We ran LDA (VWN) on neutral Vac$_{Ca}$ in CoCaNaH$_{6}$ (F$\bar{4}$3m, cubic) (36-atom supercell) and found that its computed largest energy gap near the Fermi level is 1.902 eV and its computed energy separation between the highest filled and lowest empty states is 0.000 eV.